We ran DFT (PBEsol) on the S_Si substitutional defect at the (110) twin boundary of MnP-type NiSi (1.47 solute atoms per nm²) (remark: not checked against measurements) and found that its segregation energy relative to the equivalent site in bulk NiSi (negative if bound), most stable site is -0.24 eV.